We ran r2SCAN on Ta6NbRu2 (space group C2/m) and found that its N(E_F) is 0.60 per eV per atom. When Y5ScAl6 (space group Immm) is calculated with r2SCAN, the N(E_F) is 0.34 per eV per atom. When MnFe2Ge3 (space group Cmmm) is calculated with r2SCAN, the N(E_F) is 0.43 per eV per atom. We ran r2SCAN on LaMgGa2Al2 (space group P-3m1) and found that its N(E_F) is 0.32 per eV per atom. We ran r2SCAN on Sc6MnCu5 (space group Immm) and found that its N(E_F) is 0.65 per eV per atom. When Y2RhAuIn4 (space group Amm2) is calculated with r2SCAN, the N(E_F) is 0.38 per eV per atom. We ran r2SCAN on VCrMn2 (space group Fm-3m) and found that its N(E_F) is 0.29 per eV per atom. We ran r2SCAN on LuNi2B2 (space group C2/c) and found that its N(E_F) is 0.45 per eV per atom. We ran r2SCAN on LaRhAuGe2 (space group P4/nmm) and found that its N(E_F) is 0.45 per eV per atom. When Sc3MgNi (space group P2_1/m) is calculated with r2SCAN, the N(E_F) is 0.69 per eV per atom. When MnCoPt2 (space group P4/mmm) is calculated with r2SCAN, the N(E_F) is 0.38 per eV per atom. When Sr2Au6Al (space group Fm-3m) is calculated with r2SCAN, the N(E_F) is 0.29 per eV per atom. When Mg3Ga9Al2 (space group Immm) is calculated with r2SCAN, the N(E_F) is 0.30 per eV per atom. We ran r2SCAN on RhCuZnIn (space group F-43m) and found that its N(E_F) is 0.39 per eV per atom. We ran r2SCAN on EuPd2Si2 (space group I4/mmm) and found that its N(E_F) is 0.76 per eV per atom. We ran r2SCAN on Mg2Ni2H5 (space group P4/mmm) and found that its N(E_F) is 0.13 per eV per atom. When Ca2HfZrAs4 (space group P2/m) is calculated with r2SCAN, the N(E_F) is 0.12 per eV per atom. We ran r2SCAN on Zr5Ge2Sb (space group I4/mcm) and found that its N(E_F) is 0.81 per eV per atom. When ZrNbAl2 (space group Pnma) is calculated with r2SCAN, the N(E_F) is 0.45 per eV per atom. When Ca2AgGa7 (space group P4mm) is calculated with r2SCAN, the N(E_F) is 0.22 per eV per atom. When Nb2Pd9Pt (space group P4/mmm) is calculated with r2SCAN, the N(E_F) is 0.34 per eV per atom. When SrCa2Si6 (space group C2/m) is calculated with r2SCAN, the N(E_F) is 0.16 per eV per atom. We ran r2SCAN+rVV10 on La4Bi3As (space group Cmmm) and found that its N(E_F) is 0.079 per eV per atom. We ran r2SCAN on NiCu (space group Pnma) and found that its N(E_F) is 1.20 per eV per atom.